Computed values

According to DFT (r2SCAN), In2AlGaO6 (space group R3) (remark: doubtful: it includes the strain energy of another functional's geometry) has an energy of mixing from InGaO3 and InAlO3 in the R32 structure of -1.211 meV/atom.